Calculated properties

isolated graphene monolayer, one impact of a neutral 25 eV F atom, at normal incidence, lateral offsets 1.10 Å and 1.11 Å from two C atoms at the top, surface at 0 K by r²SCAN molecular dynamics (remark: one trajectory, not a mean) => closest approach d_min of the incident particle to any C atom 1.30 angstrom, highest recoil energy among the slab's carbon atoms 3.50 eV